Calculated properties

r2SCAN predicts that SSe2Te2Zn5 in I4mm has a volume of 21.6 Å^3/atom.

r2SCAN predicts that BrCs2HfI5 in I4mm has a volume of 44.5 Å^3/atom.

r2SCAN predicts that Ag2O4PbZn in I-4 has a volume of 15.4 Å^3/atom.

HSE06 gives KO3Sn in P4mm a volume of 16.8 Å^3/atom.